A zinc–zirconium defect pair (Zn_Al–Zr_Al) in 2H-aluminum nitride (charge -1, spin 1/2, about Cs symmetry, nucleus: Al with 4 N at 1.86 to 1.91 Å, 3.32 Å from the atom with the most spin, mean of 2 alike) was studied in HSE06, where its aluminum-27 nuclear quadrupole coupling eQV_zz/h equals -3.43 MHz, its electric field gradient asymmetry parameter equals 0.66, its Voronoi spin population of the atom equals 0.011 electrons, its atomic s spin population ρs (PAW sphere) equals 0.001 electrons, its atomic p spin population ρp (PAW sphere) equals 0.003 electrons and its d-orbital spin population in the atom's PAW sphere equals 0.002 electrons.
Within r²SCAN on HSE06 geometries, C on O's site next to Ga on Al's site in alpha-Al2O3 (space group R-3c) (charge 0, spin 1, about C1 symmetry, nucleus: Al with 5 O at 1.83 to 2.06 Å and 1 C at 2.08 Å, 2.08 Å from the atom with the most spin) is found to have an aluminum-27 nuclear quadrupole coupling eQV_zz/h of -4.33 MHz and a Voronoi spin population of the atom of 0.055 electrons.